{"formula": "H-terminated Si(110)", "case": "reaction SnCl2(g) + H* → SnHCl2* (insertion in a surface bond) at a surface Si atom, simulation box cross-sectional area: 1.25 nm2", "xc": "rev-vdW-DF2//r²SCAN+rVV10", "remark": "not checked against measurements", "adsorption energy prior to reaction (negative values indicate binding) [eV]": -0.57, "reaction energy relative to the separated reactants [eV]": -0.26}
{"formula": "hydroxylated α-cristobalite SiO2(101) (4.9 OH/nm², single silanols)", "case": "etch step (*O)3SiBr + H2O(g) → (*O)3Si(OH) + HBr(g) (H2O replacing Br), simulation box with 1.63 nm² in-plane area", "xc": "RPBE//r²SCAN+rVV10", "remark": "not checked against measurements", "pre-reaction adsorption energy (negative = favorable) [eV]": -0.30, "net energy change from isolated reactants to isolated products [eV]": -0.22, "ΔE (separated reactants → adsorbed products) [eV]": -0.31, "desorption energy E_des of the volatile product [eV]": 0.09}
{"formula": "Si0.5Ge0.5(100)-(2×1), with one H on each dimer atom", "case": "etch step (*Ge)2(*SiH)GeF + HF(g) → (*Ge)(*SiH)GeF2 + *GeH (HF breaking the Ge-Ge back bond), periodic surface cell, 1.22 nm² in area", "xc": "ωB97M-V//r²SCAN+rVV10", "remark": "not checked against measurements; one random arrangement of the alloy", "pre-reaction adsorption energy, negative for a bound state [eV]": -0.53, "reaction energy from the separated reactants to the product [eV]": -0.02}